DFT results

We ran PET-OMat-S (machine-learned potential) on Al4Te3S [Pm-3m] (remark: doubtful: the cell and its end members may not have kept one structure) and found that its energy of mixing from AlTe and AlS in the Fm-3m structure is 72.71 meV/atom.